{"compound": "Na2PtC2", "space_group": "P-3m1, trigonal", "method": "derived from AMSET without the carriers' screening of phonons (r2SCAN's bands fitted to HSE06's, with spin-orbit coupling), and from the phonons' Boltzmann equation (r2SCAN+rVV10)", "p-type zT_max at 900 K with κ_lat extrapolated from 300 K": 0.951}
{"compound": "Sc3CO2", "space_group": "Immm, orthorhombic", "method": "linear response in r2SCAN", "electron-phonon coupling parameter λel-ph": 0.29}